Calculated properties

| compound | system | functional | remark | result |
|---|---|---|---|---|
| InGaZnO4 (amorphous) | O atom (of a hydroxyl; neighbours Zn at 2.00 Å (which has 4 O), In at 2.17 Å (5 O); H at 0.970 Å; 0.97 Å from the defect) at interstitial H (charge +1; as a hydroxyl; nearest metals Zn at 2.4 Å, Ga at 2.5 Å, In at 2.8 Å, In at 2.9 Å and Zn at 2.9 Å), 1 eV broadening, energy scale calibrated to ZnO's measured peak | LAK with a full core hole on r2SCAN geometries | such values missed their lab check; a learned potential made the glass; includes a lasting rearrangement of the glass | photon energy at which the O K-edge absorption cross section first reaches 0.25 Mb 533.16 eV; center of gravity of the O K-edge absorption from 528 to 548 eV 539.27 eV; O K-edge XAS peak position (1st of 2 peaks) 536.4 eV; O K-edge NEXAFS peak energy (2nd peak out of 2) 546.5 eV |
| aqueous conversion of [Fe(C4H5NO4)(H2O)3]⁺ (octahedral, sextet, ligand bound by 1 amine N and 2 carboxyl O) to [Fe(C4H6NO4)(OH)(H2O)4]⁺ (octahedral, sextet, ligand bound by 1 carboxyl O, protonated at amine N) | balanced by liquid water; ligand, in any protonation state: L-aspartate | LC-ωPBE-D3(BJ)/SMD//B3LYP-D4 with no outer waters | not checked against measurements | ΔG° at 25 °C 25.4 kJ/mol |
| gaseous W(NtBu)⁻ | quartet, anion of: (tert-butylimido)tungsten | ωB97M-V//ωB97X-D3(BJ) | the doublet is spin-contaminated, so the true gap may differ much | doublet–quartet electronic energy gap (ED − EQ) 0.39 eV |
| perovskite CaTiO3 with 1 Y for Ti and 1 F for O in 8 formula units | lowest arrangement found, stress-free, space group P1, pseudocubic axes a ≤ b ≤ c | PBEsol on r2SCAN+rVV10 geometries | not checked against measurements | average calcium Born charge along a 2.43 e; bb component of the Born effective charge tensor averaged over Ca sites 2.43 e; average Born effective charge of Ca along the c axis 2.47 e; average titanium Born charge along a 6.22 e; bb component of the Born effective charge tensor averaged over Ti sites 6.15 e; average Born effective charge of Ti along the c axis 5.94 e |
| gas-phase reaction SeCl(OtBu) → SeCl + OtBu | - | a collision-limit estimate on r2SCAN-D4//PBE0-D3(BJ) | not checked against measurements | upper bound on log10(k∞/s⁻¹) at 200 °C -6.2; upper bound on log10(k∞/s⁻¹) at 300 °C -1.9; upper bound on log10(k∞/s⁻¹) at 400 °C 1.2 |
| H scission step BHOC(CH3)(CHC(CH3)(O))* → BOC(CH3)(CHC(CH3)(O))* + H* on the (110) facet of Mo | - | r2SCAN+rVV10//rev-vdW-DF2 | the same calculation in rev-vdW-DF2 missed its lab check | Ea from the adsorbed reactant 0.28 eV |
| adsorbate-free β-Ga2O3(010) | reaction Ga(OCH3)2* + CH3OH(g) → Ga(OCH3)3* + H* (on O) at a top Ga atom (originally bonded to 3 O), 1.37 nm² cell | RPBE//r2SCAN+rVV10 | not checked against measurements; the surface is metastable, as it has a lower form | ligand uptake energy (negative = exothermic) -0.37 eV |
| w-aluminium nitride | Si_{Al}-N_{i} associate, charge 0, atom: N with 1 N at 1.47 Å, 1 Si at 1.65 Å and 3 Al at 2.02 to 2.15 Å, part of the defect | r2SCAN | - | QTAIM atomic charge of N in the ground state -1.64 e; Bader charge difference Δq of N (defective minus pristine crystal) 0.76 e |
| [In(NH3)5(H2O)]3+ in water | octahedral, singlet | ωB97M-V/SMD//B3LYP-D4 with 12 explicit outer waters | - | summed IAO partial charge of the outer waters 0.39 e |
| CN on the (111) surface of rhodium | - | rev-vdW-DF2 | - | minimum bond length from adsorbed-species carbon to surface rhodium 1.93 angstrom; minimum bond length from adsorbed-species nitrogen to surface rhodium 2.33 angstrom; r(C–N) within the adsorbate 1.23 angstrom |
| As-doped 4H-SiC (P6₃mc, 3.0×10²¹ cm⁻³, 6.25% of Si sites substituted) | periodic array of neutral dopants, site beside 4 C (quasi-cubic), at the undoped r2SCAN lattice, site symmetry 3m | r2SCAN | not checked against measurements; another form is close in energy, and other methods may prefer it | spin–orbit coupling (SOC) contribution to the Fermi level position above the conduction band bottom for rigid-band filling of the pure host to the same electron density 0.000 eV |
| gas-phase reaction Sc(OEt)3 → Sc(OH)(OEt)2 + C2H4 | - | ωB97M-V//PBE0-D3(BJ) | not checked against measurements | ΔH‡_298K for a single step 276.7 kJ/mol; ΔG^‡ for one step at 298 K, 1 bar 277 kJ/mol; ΔG^‡ for one step at 500 K, 1 bar 277 kJ/mol; ΔG^‡ for one step at 700 K, 1 bar 276 kJ/mol |